DFT results

We ran r2SCAN on (111) cleavage with Ta replacing Ir atoms at the fracture plane in iridium [Fm-3m] (tantalum sheet concentration 3.91/nm², equivalent to 1 in every 4 primitive planar cells, neutral supercell, split at an interlayer distance of 2.22 Å) and found that its unrelaxed cleavage energy at full separation is 5.428 J m⁻².